Calculated properties

| formula | symmetry | case | theory | thermoelectric power for 10¹⁹ electrons/cm³ at 600 K in the DOS scattering model [μV/K] | thermopower at 600 K for 10¹⁹ cm⁻³ hole doping with a scattering rate proportional to the density of states [μV/K] |
|---|---|---|---|---|---|
| Pb2Sb2Te4S | P-3m1 | temperature: 600, bands: hse06, doping: 19 | Boltzmann transport with scattering in proportion to the density of states (r2SCAN's bands fitted to HSE06's, without spin-orbit coupling) | -145 | 155 |